DFT results

A 2D form of As1 F1 Pt1 (+1.5% uniaxial strain in its plane, at right angles to a shortest lattice vector) was studied in PBEsol, where its energy relative to the unstrained cell equals 0.837 meV/atom and its uniaxial stress, positive in tension equals 0.647 N/m.